First-principles data

HSE06 + a hydrogenic model with r2SCAN's band mass gives the Zr_In defect in indium arsenide (InAs) (remark: spin-orbit coupling matters here, and is left out; less sure for a partly filled d or f shell; this method missed its lab check) an ε(+/0) − Ev of 0.43 eV and an Ec − ε(+/0) of 0.00 eV.
r2SCAN with semicore states gives an In atom (bonded to 6 O at 2.13 to 2.30 Å) in a-InGaZnO (In:Ga:Zn = 1:3:6) (quenched structure 4, no defects) (remark: such values missed their lab check, which had only other elements; a learned potential made the glass) a ¹¹⁵In quadrupolar coupling constant C_Q of 189 MHz.
scalar-relativistic r2SCAN gives an isolated neutral K–Ni atom pair (lowest electronic state found, interaction energy divided by the bare nuclear Coulomb repulsion) (remark: not checked against measurements) an interatomic screening function at 0.2 Å separation of 0.261, an interatomic screening function at 0.25 Å separation of 0.202, an interatomic screening function at 0.3 Å separation of 0.156, an interatomic screening function at 0.35 Å separation of 0.122, an interatomic screening function at 0.4 Å separation of 0.0976 and an interatomic screening function at 0.45 Å separation of 0.0800.
LAK on r2SCAN geometries predicts that a Zn atom (bonded to 4 O at 1.90 to 2.13 Å) in amorphous InGaZnO4 cooled from the melt at 3 K/ps (quenched structure 5, no defects) (remark: such values missed their lab check; a learned potential made the glass) has a ⁶⁷Zn C_Q of -30.2 MHz.
harmonic transition-state theory on RPBE//rev-vdW-DF2 predicts that the reaction AlI* → Al* + I* on Al/Ni-terminated NiAl(110) precovered with 3.2 I per nm² (0.94 nm² cell) (remark: the barrier may be too high, as the path starts above the reactants' lowest state; any barrier to entering the layer is left out; an earlier saddle may be higher) has a log10 of the probability of reaction per impinging gas molecule at 300 °C, provided the layer does not block it of -0.9.
r2SCAN with HSE06 band edges predicts that the Ti_i defect in m-HfO2 (remark: a lower state may be missing) has a most positive thermodynamically stable charge state of 4 e and a lowest value of q among the stable charge states of -2 e.
ωB97M-V//ωB97X-D3(BJ) predicts that gaseous Co(SiH3) (name: (silyl)cobalt) has a Co 3d character of the orbital vacated on vertical ionization of 61 %, a Co 4s character of the orbital vacated on vertical ionization of 31 %, a Si 3p character of the orbital vacated on vertical ionization of 7 % and a r_rms (ionized orbital, vertical ionization) of 1.3 Å.
rev-vdW-DF2//r2SCAN+rVV10 gives SiMe3(NMe2) adsorbed on bare Cu2O(111) (adsorbed without dissociation, 0.81/nm²) (remark: not checked against measurements; the surface is metastable, as it has a lower form) a binding energy to the surface (negative if bound) of -1.58 eV.
r2SCAN+rVV10 gives the Au_Mo defect in 2H-MoS2 (remark: the spin is unsure) a N_unpaired (q = +1) of 0.0, a N_unpaired (q = 0) of 1 and a local magnetic moment on the Au atom in charge state 0, within its PAW sphere of 0.04 Bohr magnetons.
hybrid DFT (HSE06) predicts that the As_Si defect in Si (most favourable atomic arrangement for each defect charge) has a relaxation volume at charge +1, Fermi level at the top of the valence band of 2.3 Å^3, a relaxation volume at charge +1, Fermi level at the bottom of the conduction band of -0.5 Å^3, a change in formation energy per unit tensile biaxial strain in the (001) plane for charge state +1 with the Fermi level at the valence band maximum of -18 meV/% and a ∂E_form/∂ε for [110] uniaxial loading with free lateral relaxation, tensile strain positive, charge +1, Fermi energy at the VBM of -8 meV/%.
ωB97M-V/SMD//B3LYP-D4 with no outer waters gives [WO2(HPO4)(OH)(H2O)2]- in aqueous media (distorted octahedral, singlet, ligand bound by 1 phosphoryl O, protonated at phosphoryl O; ligand, in any protonation state: phosphate) a Wiberg bond order from W to the ligand's phosphoryl O of 0.63, a tungsten–oxo Wiberg bond order (WBO) of 1.66, a Wiberg bond order of the W–hydroxide bond of 0.79, a WBI_min(W–OH2) of 0.21 and a largest W–O(water) Wiberg bond index of 0.24.
scalar-relativistic MP2 gives an isolated neutral Sr–Ba atom pair (most stable electronic state found, E = 0 for the dissociated atoms) (remark: not checked against measurements) a potential energy of interaction with the atoms 0.8 Å apart of 630.3 eV, a potential energy of interaction with the atoms 0.9 Å apart of 410.2 eV, a potential energy of interaction with the atoms 1 Å apart of 279.8 eV, a potential energy of interaction with the atoms 1.1 Å apart of 195.5 eV, a potential energy of interaction with the atoms 1.2 Å apart of 137.5 eV and a potential energy of interaction with the atoms 1.3 Å apart of 98.71 eV.